{"formula": "α-PbCl2-type MnF2(010) surface", "case": "10.5 Å thick film", "xc": "HSEsol", "remark": "not the ground state", "maximum local spin moment [Bohr magnetons]": 4.443}
{"formula": "NaCa3Bi2H", "sg": "Immm", "xc": "PBEsol", "volume [A^3/atom]": 26.0}
{"formula": "La4InCl5", "sg": "C2/m", "case": "neutral Vac_{La} defect (next to 4 Cl and 2 In), pure-element reservoirs, 30-atom supercell", "xc": "SevenNet-0 (machine-learned potential)", "remark": "doubtful", "formation energy E_f [eV]": 0.13}
{"formula": "CdInSbSe", "case": "(11-20)-oriented film, film thickness ~9 Å, plane indexed on the ordered lattice, As replacing the outermost Sb atoms", "xc": "HSE06", "theoretical energy band gap [eV]": 1.74}
{"formula": "Rb2SiF6(110) surface", "sg": "Fm-3m", "case": "11.9 Å thick film", "xc": "HSE06@PBE", "electron affinity [eV]": 1.14}
{"formula": "Ru2NiCuAl2", "sg": "P4mm", "case": "neutral Ni_{Al} defect (8-fold site), pure-element reservoirs, 24-atom supercell", "xc": "r2SCAN+rVV10", "formation energy E_f [eV]": 1.76}
{"formula": "Ti5Ge3N", "sg": "P63/mcm", "case": "S_{N} defect, 1 of 4 replaced", "xc": "r2SCAN+SOC", "remark": "doubtful: the average over energy may be far from the value at the Fermi level itself, and can even change the other way", "near-Fermi-level density of states (DOS, window half-width ≈ 0.4 eV) [states/eV per atom]": 0.552}
{"formula": "HfCo2Ga", "sg": "Fm-3m", "case": "neutral Ga vacancy, 32-atom cell", "xc": "PBEsol+DMFT", "max. long-lived d moment (PM state) [Bohr magnetons]": 0.343, "maximum equal-time d-shell moment [Bohr magnetons]": 1.431}
{"formula": "Ti3WAl2C2(11-20) surface", "sg": "P3m1", "case": "4.5 Å thick film", "xc": "PBEsol", "work function φ [eV]": 3.81}
{"formula": "Ba3Sr5Bi8O20", "sg": "Pm", "xc": "r2SCAN", "volume [A^3/atom]": 20.2}
{"formula": "VCl2I", "sg": "Amm2", "xc": "r2SCAN+rVV10", "remark": "doubtful: the average over energy may be far from the value at the Fermi level itself, and can even change the other way", "near-Fermi-level density of states (DOS, window half-width ≈ 0.4 eV) [states/eV per atom]": 0.365}
{"formula": "AuCu5Sn6", "sg": "R-3", "case": "As_{Sn} defect, 1 of 12 replaced", "xc": "optB88-vdW", "near-Fermi-level density of states (DOS, window half-width ≈ 0.4 eV) [states/eV per atom]": 0.346}
{"formula": "Si15Cl", "sg": "Cm", "case": "intermediate defect pair", "xc": "PBEsol", "remark": "doubtful", "E(pair) − E(isolated defects) [eV]": -2.189}
{"formula": "Mo2WNi3P3", "sg": "Amm2", "xc": "MACE-MPA-0 (machine-learned potential)", "bulk modulus B_0 [GPa]": 298}
{"formula": "MnSeF", "sg": "P3m1", "xc": "r2SCAN", "near-Fermi-level density of states (DOS, window half-width ≈ 0.2 eV) [states/eV per atom]": 0.325, "average Fermi velocity [10⁵ m/s]": 3.196, "spin polarization P close to the Fermi level [%]": 99.99, "maximum local spin moment [Bohr magnetons]": 3.994}
{"formula": "triple perovskite Ba3CoTa2O9", "xc": "PBEsol+U", "maximum local spin moment [Bohr magnetons]": 2.686}
{"formula": "LaAu5", "sg": "P6/mmm", "case": "Ta_{La} defect, 1 of 6 replaced", "xc": "r2SCAN+SOC", "remark": "doubtful: it includes the strain energy of another functional's geometry", "ΔE_sub [eV]": 4.77}
{"formula": "perovskite InCrO3(100) surface", "case": "5.4 Å thick film", "xc": "r2SCAN", "remark": "not the ground state", "maximum local spin moment [Bohr magnetons]": 2.458}
{"formula": "MgZr2N(11-20) surface", "sg": "R3m", "case": "9.8 Å thick film", "xc": "r2SCAN+rVV10", "work function φ [eV]": 3.20}
{"formula": "ZrPd6Zn", "sg": "P4/mmm", "case": "neutral O_{i} defect, 32 atoms/cell", "xc": "LDA", "near-Fermi-level density of states (DOS, window half-width ≈ 0.4 eV) [states/eV per atom]": 0.597}
{"formula": "SrCaGa2", "sg": "Amm2", "case": "(010) surface, 8.5 Å film", "xc": "PBEsol", "surface energy [J/m2]": 0.73}
{"formula": "SrPt3", "sg": "R-3m", "case": "neutral Vac_{Sr} defect (20-fold site), 36-atom simulation cell, Pt-rich chemical potentials", "xc": "PBEsol", "formation energy E_f [eV]": 1.71}
{"formula": "MgLaAgIn(110) surface", "sg": "F-43m", "case": "12.9 Å thick film", "xc": "r2SCAN", "theoretical energy band gap [eV]": 0.00}
{"formula": "MgAg2SiS4(100) surface", "sg": "I-42m", "case": "5.5 Å thick film", "xc": "HSE06", "theoretical energy band gap [eV]": 3.46}